Computed values

Al4Se3S (P3m1), -1.5% biaxial strain in the (0001) plane | DFT-LDA | hole mass (harmonic mean over directions) 0.433 m_e
monoclinic Ba2Bi2O5 (#14), +2.4% (001) biaxial strain, out-of-plane dimension fixed | DFT (PBE) (remark: doubtful) | hole mass (harmonic mean over directions) 1.312 m_e
hexagonal WMoSe2Te2 (#187) | DFT (PBEsol) | hole mass (harmonic mean over directions) 0.583 m_e
tetragonal Cs2TaNbO6 (#123) | DFT (PBEsol) (remark: doubtful) | hole mass (harmonic mean over directions) 0.565 m_e
monoclinic ordered Si2.5Ge0.5N4 (#6) | DFT (PBEsol) | hole mass (harmonic mean over directions) 1.064 m_e
tetragonal ordered In0.5Al0.5P (#115) | LDA (VWN) | hole mass (harmonic mean over directions) 0.221 m_e
rhombohedral K4BeP2 (#166) | DFT (PBE) (remark: doubtful) | hole mass (harmonic mean over directions) 2.758 m_e
monoclinic AsTaCl8 (#3) | DFT (PBE) | hole mass (harmonic mean over directions) 2.042 m_e
monoclinic Sc2InAlN4 (#8) | AM05 | hole mass (harmonic mean over directions) 0.475 m_e
rhombohedral ordered Ge0.625Si0.375 (#160), [0001] axis strained by +2.25%, remaining dimensions unchanged | DFT-LDA | hole mass (harmonic mean over directions) 0.092 m_e | energy relative to the unstrained cell 5.590 meV/atom | uniaxial stress, positive in tension 3.604 GPa
Si2GeO6 (C222), +2% biaxial strain in the (001) plane, other dimensions held | DFT-LDA (remark: doubtful) | hole mass (harmonic mean over directions) 2.801 m_e | energy relative to the unstrained cell 8.143 meV/atom
monoclinic ScGa2AlO6 (#8) | DFT-LDA | hole mass (harmonic mean over directions) 2.448 m_e
orthorhombic K2LiVS4 (#70), (001) in-plane biaxial strain of -1% | r2SCAN+rVV10 | hole mass (harmonic mean over directions) 1.519 m_e
rhombohedral calcium stannate (CaSnO3) (#148) | optB88-vdW (remark: doubtful) | hole mass (harmonic mean over directions) 2.306 m_e
rhombohedral LaScB2Se6 (#148), lattice fixed to that of LaScB2S6 | SCAN | hole mass (harmonic mean over directions) 0.458 m_e
normal spinel manganese gallate, under uniaxial strain of +3% in the [110] direction | DFT (PBEsol) (remark: doubtful) | hole mass (harmonic mean over directions) 1.837 m_e